Calculated properties

At the DFT-r2SCAN level, SrZn2Al2 (I4/mmm) shows a density of 4.45 g/cm³, an energy above competing phases of -33 meV/atom, a cohesive energy of 2.71 eV/atom and a states at Fermi level of 0.34 per eV per atom.
At the r²SCAN+U level, tungsten trifluoride (WF3) (R32) shows a density of 6.81 g/cm³ and an energy above competing phases of 92 meV/atom.